Simulation summary

PET-OMat-S (machine-learned potential) gives a neutral Zr-on-Pt antisite (site 2 of 4) in ZrTi3Pt4Si4 [Pm] (24-atom cell, from the pure elements) a formation energy of 2.3 eV. PBEsol gives Rh substituting for Mo (RhMo) in hexagonal Ir3 Mo1 [P63/mmc, #194] (1 in 6) a ΔE_sub of 1.7 eV.